First-principles data

With r2SCAN meta-GGA, we obtain for a (11$\bar{2}$0)-oriented surface of ordered Mg$_{0.5}$Zn$_{0.5}$Se$_{0.5}$S$_{0.5}$ (P3m1) an ionization potential of 6.18 eV.
Calculations on a nickel self-interstitial ($\mathrm{Ni_{i}}$) in Co$_7$Ni$_3$ (Amm2) with r2SCAN meta-GGA yield a volume that one added Ni atom takes up of 17.7 Å³ and a change of the cell's net moment with one Ni atom added of 1.05 μB.
Calculations on Ca3Bi2O7 (Cmc21) with r2SCAN meta-GGA yield a volume of 14.8 Å³/atom.
Calculations on KInTe2 (I4/mcm) with the study of doping limits (r2SCAN, against HSE06's band edges) yield a n-type doping limit below the conduction-band bottom of -0.14 eV.